{"formula": "an O vacancy near the interface of SiO2 on Si(111)", "case": "0.6 Å into the amorphous SiO2 from interface 1, at a site bonded to 2 Si", "xc": "HSE06", "remark": "one site in one model; one charge is only metastable; this method missed its lab check; includes rebonding", "ΔQ between the relaxed geometries of charge states +2 and 0 [amu^½ Å]": 11.8}
{"formula": "rutile germanium oxide", "sg": "P42/mnm, tetragonal", "case": "Mg interstitial, charge +2", "xc": "PBEsol", "on-site force constant of Mg along the softest direction [eV/Å²]": 7.5, "Mg self-force constant in the principal direction of intermediate stiffness [eV/Å²]": 17.4, "maximum principal value of the onsite force-constant tensor Φ_ii of the magnesium atom [eV/Å²]": 36.9}
{"formula": "Si(100)-2×1 surface saturated with H–Si–Si–NH2 dimers, all oriented the same way within a row", "case": "surface N atom (bonded to 2 H and Si, and to Al of the adsorbate; donating an H bond to N; 0.1 Å below the adsorbate-free surface's top heavy atom) beside intact adsorbed AlEt3, coverage 0.85 per nm²", "xc": "r2SCAN on r2SCAN+rVV10 geometries", "Bader atomic charge q(N) in the electronic ground state [e]": -1.70, "q_Bader(N) with the core hole (hole charge included) [e]": -1.54}
{"formula": "C interstitial near the interface of SiO2 on the (0001) and (000-1) faces of 4H-SiC, model 3", "case": "4.8 Å into the amorphous SiO2 from interface 1, the Si face, (0001), of 4H-SiC against SiO2, bonded to 1 O + 1 Si at charge +2, bonded to 1 O + 2 Si at charge -2", "xc": "TASK", "remark": "one site in one model; one charge is only metastable; includes a wider rearrangement of the stack; not converged with the cell's size; its depth differs with its charge; the same calculation in HSE06 missed its lab check", "thermodynamic charge-state transition energy (-1/-2) measured from the valence band top of 4H-SiC [eV]": 3.72}
{"formula": "gas-phase protolysis Ru(acac)3 + HI → Ru(acac)2I + Hacac", "case": "Hacac: acetylacetone (enol), acac: acetylacetonate", "xc": "transition-state theory with Eckart tunneling on ωB97M-V//ωB97X-D3(BJ)", "remark": "this method missed its lab check on rates", "log10 of the high-pressure-limit rate constant (cm³ molecule⁻¹ s⁻¹) at 100 °C": -22.8, "log10 of the high-pressure-limit rate constant (cm³ molecule⁻¹ s⁻¹) at 200 °C": -21.0, "log10 of the high-pressure-limit rate constant (cm³ molecule⁻¹ s⁻¹) at 300 °C": -19.8, "log10 of the high-pressure-limit rate constant (cm³ molecule⁻¹ s⁻¹) at 400 °C": -19.0}
{"formula": "one F atom on free-standing graphene with an N-substituted divacancy (4 rim atoms replaced)", "case": "at the transition state for passing through", "xc": "r2SCAN+rVV10", "distance along the surface normal from the sheet mid-plane [Å]": 0.26, "net Bader charge of fluorine [e]": -0.29, "local magnetic moment of F (PAW sphere) [Bohr magnetons]": 0.02, "d_min(guest F–sheet N) [Å]": 1.35, "largest sheet-atom displacement [Å]": 0.59, "substrate deformation energy [eV]": 0.94}
{"formula": "suspended 8-cation-layer-thick TiO2 membrane cut parallel to the (100) plane of anatase (I41/amd)", "case": "2×1 cell, with 4 NH3 taken up on each face per 72 Å² cell", "xc": "r2SCAN+rVV10", "E_ads per NH3 on the clean slab (negative if exothermic) [eV]": -0.882}
{"formula": "amorphous 3:1:1 indium-gallium-zinc oxide", "case": "O atom (bonded to 3 In and 1 Ga; 3.89 Å from the defect) at interstitial H (charge -1; as a hydroxyl; nearest metals In at 2.3 Å, Zn at 2.3 Å, Zn at 2.6 Å, In at 2.7 Å and In at 2.8 Å)", "xc": "r2SCAN", "remark": "not checked against measurements; a learned potential made the glass; it may ionize in a larger cell; metals trap two of the electrons, and in HSE06 such forms are almost never as stable as charge +1; without the cell's charged background, about 0.2 eV higher per unit of positive charge; with the core hole its sign may differ", "O 1s binding energy shift in the initial-state approximation, relative to the O mean in the pristine film [eV]": 0.11, "initial-state O 1s core-level binding energy shift relative to the same atom in the defect-free structure [eV]": -0.08}